Simulation summary

| crystal | symmetry | case | functional | volume [Å³ per atom] |
|---|---|---|---|---|
| Ag2CoCu4Ni | P4/nmm, tetragonal | m/n superlattice, m = 2, n = 2 | SevenNet-0 (machine-learned potential) | 13.3 |
| CHfNTi | C2/m, monoclinic | m/n superlattice, m = 1, n = 1 | PET-OMat-S (machine-learned potential) | 11.1 |